First-principles data

Q: What does HSE06 hybrid DFT give for interstitial Al in cubic La2O3 in Ia-3 (remark: this charge state isn't settled)?
A: The shortest Al–O bond length, q = +3 is 1.76 angstrom and the shortest Al–O bond length, q = +1 is 1.81 angstrom.

Task: estimate the r2SCAN meta-GGA result for an Al substitutional on Dy in bixbyite dysprosia (Wyckoff 8a site, 6-fold coordinated by O, mean neighbour distance 2.28 Å) (remark: this charge state isn't settled).
Answer: shortest Al–O bond length, q = +3 1.77 angstrom and Al dopant offset from the lattice site at q = +3 0.63 angstrom